Simulation summary

Crystal; Case; Theory; Remark; Stable charge with the Fermi level at the VBM of Al0.25Ga0.75N [e]; Stable charge with the Fermi level at the CBM of Al0.25Ga0.75N [e]
an N dangling bond (backed by three Ga) near the interface of Si3N4 on the polar faces of Al0.25Ga0.75N; 1.0 Å into the Al0.25Ga0.75N from interface 2, the N face, (000-1), of Al0.25Ga0.75N against Si3N4; HISS; "one site in one model; shallow levels aren't counted"; 0.00; -1
Al2O3/Al0.25Ga0.75N(0001) interface with a nearby oxygen vacancy; interface 2 between Al0.25Ga0.75N (N face, (000-1)) and amorphous Al2O3, 3.2 Å into the Al2O3, 3 Al nearest neighbours; r2SCAN; "one site in one model; shallow levels aren't counted; includes a wider rearrangement of the stack; a lower structure may be missing"; 2; 0.00